ScNbPd14 (P4/mmm), Li-on-Pd substitution (site 2 of 5), 1 in 28 / PET-OMat-S (machine-learned potential) / substitution energy: -1.26 eV
InAlBSb3 (Imm2), neutral vacant Al site, 30-atom cell, from the pure elements / OFR2 (remark: doubtful: it includes the strain energy of another functional's geometry) / E_f: 1.66 eV
Ag4In4Te7Se (P1) / PBEsol / calculated bandgap: 0.00 eV
AgCu2Al5 (Cm), neutral vacant Al site (next to 8 Al and 5 Cu), 24-atom cell, from the pure elements / PBEsol / E_f: 1.34 eV
Hg5ZnS6 (P3m1), neutral interstitial Hg, 36-atom cell / r2SCAN / calculated highest occupied to lowest unoccupied eigenvalue gap: 0.191 eV
Ti2IrSi2 (C2/m) / r2SCAN / heat of formation: -0.88 eV atom⁻¹
Ti2Ge (P-62m), (10-10)-oriented surface, 11.9 Å film / CHGNet 0.3.0 (machine-learned potential) / surface energy σ: 1.32 J m⁻²
KLiMgO2 (C2/m), neutral vacant Mg site, 30-atom cell, from the pure elements / PBEsol / E_f: 7.18 eV
ZnScAlSnN4 (Pm) / LAK / electron effective mass: 0.22 mₑ
NpOS (P4/nmm), neutral O vacancy, 24-atom cell / HSE12 / total spin magnetic moment of the cell: 25.99 Bohr magnetons / maximum atom-resolved spin moment: 2.764 Bohr magnetons
La2Pd2Si3Ge (Amm2) / rev-vdW-DF2 / density of electronic states g(E) within roughly 0.4 eV on either side of the Fermi level: 0.387 states/eV per atom
TaMoSi (Ima2), (010) surface, 12.0 Å film / PET-OMat-S (machine-learned potential) / surface energy σ: 2.82 J m⁻²
Sc4Tl3InSe8 (R-3m) / PBEsol / atomic volume: 24.8 Å³/atom
PtNiCu3 (Imm2), (010)-oriented surface, 5.3 Å film / PBEsol / calculated bandgap: 0.00 eV
Ni2AuIn2 (P4/mbm), (101)-oriented surface, 12.0 Å film / HSE06 / density of electronic states g(E) within roughly 0.2 eV on either side of the Fermi level: 0.394 states/eV per atom
Hf3Zr2C2N3 (I4mm) / r2SCAN / heat of formation: -1.65 eV atom⁻¹